Simulation summary

r2SCAN run on alpha-Ge, substitutional Er impurity, charge state +1, Er relaxed off-center (remark: rough, as its electronic state depends on the k-points; its structure depends on the supercell's size) finished: off-center displacement of Er = 0.82 Å